Simulation summary

According to MACE-MPA-0+D3(BJ) (machine-learned potential), In2AlGaO6 in P-6m2, No. 187 ((1,1) superlattice) has an atomic volume of 11.4 Å^3/atom.